Computed values

LAK run on Hg3 Se5 Te1 Zn3 (space group P3m1) finished: calculated gap between filled and empty levels = 0.000 eV
rev-vdW-DF2 run on Co3 Rh1 Si4 (space group R3), substitutional Ge impurity at the Si site (next to 6 Co, 1 Rh and 6 Si), 1-in-16 replacement (remark: doubtful: it includes the strain energy of another functional's geometry) finished: substitution energy = 0.91 eV
r2SCAN run on Co1 Cu1 N4 Sr4(100) slab (space group C2/m), 12.4 Å thin film finished: ionization potential = 1.90 eV
PBE+D3(BJ) run on Ge1 N4 Si2 (space group I4̄2d) finished: calculated widest gap near the Fermi level = 3.116 eV, calculated gap between filled and empty levels = 3.116 eV
PBE run on WIr3O8 (space group P2/m) finished: volume = 11.2 Å³ per atom
r2SCAN run on Al1 Cu2 Ti1(110) slab (space group P4mm), 6.2 Å thin film finished: work function = 4.42 eV
HSEsol run on Ge2 Mo1 Si4 W2(001) slab (space group C2), 6.7 Å thin film finished: work function = 4.46 eV
r2SCAN run on La1 Ni1 Si2(001) slab (space group Cmcm), 6.1 Å thin film finished: mean distance to the nearest neighbour = 2.521 Å, distance between the film's outermost nuclei = 4.310 Å, shortest distance between two atoms = 2.274 Å
PBEsol run on Ta3Ga2 (space group P4/mbm) finished: energy of formation = -0.30 eV per atom
MACE-MPA-0 (machine-learned potential) run on Si5 Sn1 (space group P2/m) finished: energy of formation = 0.08 eV per atom
PBE run on Al5 In1 N6(101̄0) slab (space group P31m), 14.4 Å thin film finished: electron affinity = 3.57 eV
PBE+D3(BJ) run on ordered Mg₀.₇₅Zn₀.₂₅O(112̄0) slab (space group R3̄m), 4.5 Å thin film finished: electron affinity = 3.36 eV
PBEsol run on Ni(001) slab (space group Fm3̄m), 12.1 Å thin film finished: surface energy = 2.68 J/m² [experimental value: Ni (Fm-3m): mean surface energy = 1.82 J/m²]
r²SCAN+D3(BJ) run on HfSnTe4 (space group P2/m) finished: volume = 32.3 Å³ per atom
SevenNet-l3i5 (machine-learned potential) run on anti-ThCr2Si2-type La₂BiO₂, neutral H interstitial, vs. pure elements, 25 atoms/cell finished: defect formation energy = 0.67 eV
r2SCAN run on Y2Si3N4O3 (space group P-421m), (100) surface, 7.6 Å film finished: electron affinity = 2.78 eV